Calculated properties

Crystal & Symmetry & Theory & E_f [eV/atom] \\
\hline
lanthanum magnesium gallium oxide LaMgGa3O7 & Cmm2, orthorhombic & DFT (r2SCAN) & -2.49 \\